## PdP2 in C2/c
DFT (r2SCAN) results
net moment: 0.0 μB/atom

## Zr8Ge7MoO32 in No. 82
DFT (r2SCAN) results
density: 6.04 g/cm³
energy above competing phases: 22 meV/atom
cohesive energy: 6.32 eV/atom